Calculated properties

CuNiZrSi2 (space group I-4m2), +1.2% uniaxial strain parallel to [100] by DFT-PBEsol -> density of electronic states g(E) within roughly 0.2 eV on either side of the Fermi level 0.278 states/eV per atom, energy relative to the unstrained structure 1.150 meV/atom, longitudinal stress in uniaxial tension (+) or compression (−) 2.337 GPa
CuTi5 (space group Cmmm) by WC -> density of electronic states g(E) within roughly 0.2 eV on either side of the Fermi level 1.543 states/eV per atom
ScLuLa6O2 (space group Fm-3m), (001) plane strained biaxially by +1%, remaining dimensions unchanged by HISS+SOC -> density of electronic states g(E) within roughly 0.2 eV on either side of the Fermi level 0.665 states/eV per atom, energy relative to the unstrained structure 2.136 meV/atom, average in-plane stress (tensile positive) 1.229 GPa
LuY3Ag2 (space group P4/mmm) by rev-vdW-DF2 -> density of electronic states g(E) within roughly 0.2 eV on either side of the Fermi level 0.994 states/eV per atom
PbGe8C (space group R3m) by DFT-PBEsol (remark: doubtful) -> density of electronic states g(E) within roughly 0.2 eV on either side of the Fermi level 0.154 states/eV per atom
AlMn2Fe2 (space group R-3m) by HISS -> density of electronic states g(E) within roughly 0.2 eV on either side of the Fermi level 0.464 states/eV per atom, spin polarization near the Fermi level -47.81 %, highest spin magnetic moment among all atomic sites 4.200 μB
SnHgSr (space group P63mc), -2% uniaxial strain parallel to [0001] by r2SCAN+SOC -> density of electronic states g(E) within roughly 0.2 eV on either side of the Fermi level 0.112 states/eV per atom, energy relative to the unstrained structure 0.542 meV/atom, longitudinal stress in uniaxial tension (+) or compression (−) -0.333 GPa
Ga3ZnCa (space group I-4m2) by DFT (LDA) -> density of electronic states g(E) within roughly 0.2 eV on either side of the Fermi level 0.214 states/eV per atom
NbW2 (space group C2/m) by TPSS -> density of electronic states g(E) within roughly 0.2 eV on either side of the Fermi level 0.457 states/eV per atom
AgPtZr (space group I4mm), at the lattice parameters of TiPtAg by DFT (LDA) -> density of electronic states g(E) within roughly 0.2 eV on either side of the Fermi level 0.410 states/eV per atom, average Fermi velocity 5.164 10⁵ m/s
IrWTa2 (space group Fm-3m) by DFT (r2SCAN) -> density of electronic states g(E) within roughly 0.2 eV on either side of the Fermi level 0.630 states/eV per atom, average Fermi velocity 4.784 10⁵ m/s
NiYB2 (space group Amm2) by LAK -> density of electronic states g(E) within roughly 0.2 eV on either side of the Fermi level 0.553 states/eV per atom, average Fermi velocity 2.868 10⁵ m/s
NbTa2C2 (space group R-3m), on the lattice of NbV2C2 by DFT-PBEsol -> density of electronic states g(E) within roughly 0.2 eV on either side of the Fermi level 0.290 states/eV per atom, isotropically averaged Drude plasma energy 5.454 eV, Drude plasma frequency for light polarized in the basal plane 4.757 eV, ħω_p,c 6.633 eV, product of resistivity and electron mean free path, averaged over directions 11.74 10⁻¹⁶ Ω m², basal-plane ρλ 14.12 10⁻¹⁶ Ω m²
Pt2HfMg (space group Fm-3m) by LAK -> density of electronic states g(E) within roughly 0.2 eV on either side of the Fermi level 0.425 states/eV per atom, average Fermi velocity 8.887 10⁵ m/s
ZrVRu2 (space group Fm-3m) by hybrid DFT (HSE06) -> density of electronic states g(E) within roughly 0.2 eV on either side of the Fermi level 0.550 states/eV per atom, average Fermi velocity 4.245 10⁵ m/s, G_Hill 83.03 GPa, modulus of elasticity (Hill average) 222.6 GPa, C11 384.2 GPa, C12 157.1 GPa
Ag2LaSrAs2 (space group P-3m1) by hybrid DFT (HSE06) -> density of electronic states g(E) within roughly 0.2 eV on either side of the Fermi level 0.306 states/eV per atom
Al7Ir (space group Cmmm) by DFT-PBEsol -> density of electronic states g(E) within roughly 0.2 eV on either side of the Fermi level 0.322 states/eV per atom, G_Hill 47.77 GPa, modulus of elasticity (Hill average) 126.6 GPa, Poisson's ratio (Voigt–Reuss–Hill average) 0.325, longitudinal sound speed in the polycrystalline material 5.927 km s⁻¹, transverse wave speed c_T in a polycrystalline solid 3.019 km s⁻¹
SnTiS2Se2 (space group Pm), at p = 2 GPa by DFT (r2SCAN) -> density of electronic states g(E) within roughly 0.2 eV on either side of the Fermi level 0.202 states/eV per atom
WVSb4 (space group Cm) by DFT-PBEsol -> density of electronic states g(E) within roughly 0.2 eV on either side of the Fermi level 0.554 states/eV per atom, G_Hill 70.31 GPa, modulus of elasticity (Hill average) 174.9 GPa, Poisson's ratio (Voigt–Reuss–Hill average) 0.243, longitudinal sound speed in the polycrystalline material 4.629 km s⁻¹, transverse wave speed c_T in a polycrystalline solid 2.696 km s⁻¹
In2Pt3Zr2 (space group R-3m) by BEEF-vdW -> density of electronic states g(E) within roughly 0.2 eV on either side of the Fermi level 0.585 states/eV per atom
SnHgAu2SeTe3 (space group Cm) by DFT-PBEsol -> density of electronic states g(E) within roughly 0.2 eV on either side of the Fermi level 0.153 states/eV per atom
RhTa2 (space group I4/mcm) by MS-PBEl -> density of electronic states g(E) within roughly 0.2 eV on either side of the Fermi level 0.735 states/eV per atom
PdCoAs (space group F-43m), at the lattice parameters of RuPdAs by PBEsol+SOC -> density of electronic states g(E) within roughly 0.2 eV on either side of the Fermi level 0.866 states/eV per atom, highest spin magnetic moment among all atomic sites 0.148 μB, largest orbital moment magnitude on any atom 0.007 μB
MgSr3O (space group Pm-3m) by DFT (r2SCAN) -> density of electronic states g(E) within roughly 0.2 eV on either side of the Fermi level 0.700 states/eV per atom, isotropically averaged Drude plasma energy 3.112 eV, product of resistivity and electron mean free path, averaged over directions 21.44 10⁻¹⁶ Ω m²
La2NiZn (space group Amm2) by DFT-PBEsol -> density of electronic states g(E) within roughly 0.2 eV on either side of the Fermi level 1.063 states/eV per atom, average Fermi velocity 2.328 10⁵ m/s
WScSr2S3O3 (space group Cm) by DFT-PBEsol (remark: doubtful: a missing or small moment may come from starting with too little spin, or none) -> density of electronic states g(E) within roughly 0.2 eV on either side of the Fermi level 0.254 states/eV per atom
NbPt2 (space group I4/mmm) by optB86b-vdW -> density of electronic states g(E) within roughly 0.2 eV on either side of the Fermi level 0.486 states/eV per atom, average Fermi velocity 4.637 10⁵ m/s
GaAu (space group P21/m), at the lattice parameters of AuSn by hybrid DFT (HSE06) -> density of electronic states g(E) within roughly 0.2 eV on either side of the Fermi level 0.314 states/eV per atom, average Fermi velocity 10.26 10⁵ m/s
NiPdMg2 (space group P4/mmm) by hybrid DFT (HSE06) -> density of electronic states g(E) within roughly 0.2 eV on either side of the Fermi level 0.244 states/eV per atom
WTaN (space group P4/nmm) by DFT (r2SCAN) -> density of electronic states g(E) within roughly 0.2 eV on either side of the Fermi level 0.246 states/eV per atom, isotropically averaged Drude plasma energy 5.353 eV, Drude plasma frequency for light polarized in the basal plane 6.369 eV, ħω_p,c 2.200 eV, product of resistivity and electron mean free path, averaged over directions 14.04 10⁻¹⁶ Ω m², basal-plane ρλ 9.969 10⁻¹⁶ Ω m²
TaNi2Ag (space group P4/mmm), on the lattice of VNi2Ag by DFT (LDA) -> density of electronic states g(E) within roughly 0.2 eV on either side of the Fermi level 0.689 states/eV per atom
AuAgRb2Te2 (space group P-6m2), at the lattice parameters of K2AgAuTe2 by optB88-vdW -> density of electronic states g(E) within roughly 0.2 eV on either side of the Fermi level 0.034 states/eV per atom